{"formula": "KLaFe₂O₆", "sg": "P4/mmm", "case": "point defect V_O× (site 2 of 3), 40-atom supercell", "xc": "HSE06", "density of states within about 0.4 eV of the Fermi energy [states/eV per atom]": 0.062, "spin polarization P close to the Fermi level [%]": 99.59, "total spin magnetic moment of the cell [μB]": 34, "largest local magnetic moment (spin contribution) [μB]": 3.857}
{"formula": "Hf₅Si₃", "sg": "P6₃/mcm", "case": "point defect Rh_Hf (15-fold site), 1 in every 20 substituted", "xc": "HSE06", "density of states within about 0.4 eV of the Fermi energy [states/eV per atom]": 0.392}
{"formula": "In₃AlN₂P₂", "sg": "Cm", "xc": "PBEsol", "density of states within about 0.4 eV of the Fermi energy [states/eV per atom]": 0.076}
{"formula": "Ta4CuTe4Se4", "sg": "I-4m2", "case": "neutral Cu interstitial, 26-atom cell", "xc": "r²SCAN+D3(BJ)-ATM+SOC", "density of states within about 0.4 eV of the Fermi energy [states/eV per atom]": 0.504}
{"formula": "Au₃GaAl₂", "sg": "P2₁/m", "case": "point defect Alᵢ×, 24-atom supercell", "xc": "PBEsol", "density of states within about 0.4 eV of the Fermi energy [states/eV per atom]": 0.235}
{"formula": "GeSi₃C₃Sn", "sg": "Pm", "case": "point defect As_Sn, 1 in every 4 substituted", "xc": "PBEsol", "density of states within about 0.4 eV of the Fermi energy [states/eV per atom]": 0.095}
{"formula": "MgPtCu₄", "sg": "F4̄3m", "case": "point defect Ag_Mg, 1 in every 4 substituted", "xc": "PBEsol", "density of states within about 0.4 eV of the Fermi energy [states/eV per atom]": 0.357}
{"formula": "La₃Cu₄Zn₇", "sg": "C2/m", "case": "point defect Zn_Cu× (5-fold site), 28-atom supercell", "xc": "HSE06", "density of states within about 0.4 eV of the Fermi energy [states/eV per atom]": 0.437}
{"formula": "VSiSb", "sg": "P4/nmm", "xc": "optB86b-vdW", "density of states within about 0.4 eV of the Fermi energy [states/eV per atom]": 0.307}
{"formula": "Zr₂Ti₃V₃N₄", "sg": "Pm", "case": "point defect S_N (next to 2 Ti and 4 V), 1 in every 8 substituted", "xc": "r²SCAN", "density of states within about 0.4 eV of the Fermi energy [states/eV per atom]": 0.626}
{"formula": "Hf3Co", "sg": "Cmcm", "case": "Rh substituting for Co, 25% Rh", "xc": "PBEsol", "density of states within about 0.4 eV of the Fermi energy [states/eV per atom]": 1.133}
{"formula": "Sn₅Te₇", "sg": "P3̄m1", "case": "point defect P_Te (site 1 of 4), 1 in every 21 substituted", "xc": "MS1", "density of states within about 0.4 eV of the Fermi energy [states/eV per atom]": 0.455}
{"formula": "TaAs", "sg": "Cmcm", "xc": "MS-B86bl", "density of states within about 0.4 eV of the Fermi energy [states/eV per atom]": 0.469}
{"formula": "TaMoS₃Te", "sg": "Imm2", "case": "point defect Mo_Te×, 24-atom supercell", "xc": "r²SCAN", "remark": "doubtful: the cell, or its vacuum, may be too small for this result", "density of states within about 0.4 eV of the Fermi energy [states/eV per atom]": 0.267}
{"formula": "Sc₅Pd₄Zn", "sg": "P4/mmm", "xc": "r²SCAN+SOC", "density of states within about 0.4 eV of the Fermi energy [states/eV per atom]": 0.674}
{"formula": "ordered Sn₀.₄Si₀.₆", "sg": "Cm", "xc": "HSE03", "remark": "doubtful: the average over energy may be far from the value at the Fermi level itself, and can even change the other way", "density of states within about 0.4 eV of the Fermi energy [states/eV per atom]": 0.042}
{"formula": "WTi₂SiC₄", "sg": "P3m1", "case": "point defect Mo_W, 1 in every 4 substituted", "xc": "optB86b-vdW", "density of states within about 0.4 eV of the Fermi energy [states/eV per atom]": 0.355}
{"formula": "TaIr₈Al₂₇", "sg": "Cm", "case": "closely spaced impurity pair", "xc": "r²SCAN", "density of states within about 0.4 eV of the Fermi energy [states/eV per atom]": 0.150}
{"formula": "BaSrPt8B2", "sg": "P6/mmm", "case": "neutral Pt-on-B antisite, 36-atom cell", "xc": "PBEsol", "density of states within about 0.4 eV of the Fermi energy [states/eV per atom]": 0.530}
{"formula": "Mg₅Ag₆Al", "sg": "C2/m", "xc": "MVS", "density of states within about 0.4 eV of the Fermi energy [states/eV per atom]": 0.254}
{"formula": "Co3PdN", "sg": "Pm-3m", "case": "neutral Co-on-Pd antisite, 35-atom cell", "xc": "r²SCAN", "density of states within about 0.4 eV of the Fermi energy [states/eV per atom]": 0.597, "spin polarization P close to the Fermi level [%]": -74.67, "total spin magnetic moment of the cell [μB]": 40.68, "largest local magnetic moment (spin contribution) [μB]": 2.008}
{"formula": "Pt₂S₃", "sg": "C2/m", "case": "point defect Se_S (site 3 of 3), 1 in every 18 substituted", "xc": "rVV10", "density of states within about 0.4 eV of the Fermi energy [states/eV per atom]": 0.274}
{"formula": "TaFeB", "sg": "P31m", "case": "point defect O_B (6-fold site), 1 in every 9 substituted", "xc": "PBEsol", "density of states within about 0.4 eV of the Fermi energy [states/eV per atom]": 0.493, "spin polarization P close to the Fermi level [%]": 12.80, "largest local magnetic moment (spin contribution) [μB]": 0.409}
{"formula": "ordered Ta₁.₇₅Nb₀.₂₅N", "sg": "P3m1", "case": "point defect V_Nb×, 48-atom supercell", "xc": "HSE06", "density of states within about 0.4 eV of the Fermi energy [states/eV per atom]": 0.351}
{"formula": "RuNiGaAl", "sg": "Pmmm", "xc": "rev-vdW-DF2", "density of states within about 0.4 eV of the Fermi energy [states/eV per atom]": 0.337}
{"formula": "L21 MnCo₂Al", "xc": "PBEsol", "density of states within about 0.4 eV of the Fermi energy [states/eV per atom]": 0.712, "spin polarization P close to the Fermi level [%]": 68.18, "largest local magnetic moment (spin contribution) [μB]": 2.602}
{"formula": "AlB2", "sg": "P6/mmm", "xc": "HSE06", "density of states within about 0.4 eV of the Fermi energy [states/eV per atom]": 0.095}
{"formula": "NiSiP2", "sg": "P3m1", "case": "Sn substituting for Si, 25% Sn", "xc": "vdW-DF3-opt1", "density of states within about 0.4 eV of the Fermi energy [states/eV per atom]": 0.382}
{"formula": "Sc4As3Se", "sg": "Cmmm", "case": "neutral As vacancy (site 2 of 2), 32-atom cell", "xc": "HSE12", "density of states within about 0.4 eV of the Fermi energy [states/eV per atom]": 0.241}
{"formula": "Ti₄Ta₃CrN₆", "sg": "C2/m", "xc": "PBEsol", "density of states within about 0.4 eV of the Fermi energy [states/eV per atom]": 0.487, "energy of mixing ΔE_mix (reference states: Ti₂Cr₂N₃ and Ti₂Ta₂N₃, both in space group I4/mmm) [meV atom⁻¹]": 8.809}
{"formula": "Ba8RhPtAg2", "sg": "P2/m", "case": "neutral Rh interstitial, 24-atom cell", "xc": "HSE03", "density of states within about 0.4 eV of the Fermi energy [states/eV per atom]": 0.547}
{"formula": "Ti2CoNi2Si10", "sg": "R-3m", "xc": "LDA", "density of states within about 0.4 eV of the Fermi energy [states/eV per atom]": 0.312}